Computed values

1. Si0.5Ge0.5(100)-(2×1), with one H on each dimer atom, then modified (added HF: 2.4 per nm²), recoil ejection of H from the surface, kick along the outward normal to the H atom, which has 1 H-Ge bond to the surface and lies 1.66 Å below the highest atom, 1.22 nm² cell at 0 K: r²SCAN (remark: Bader's method divides the host's own bonds unreliably) mean Bader charge of the Ge bonded to it (before the kick) 0.09 e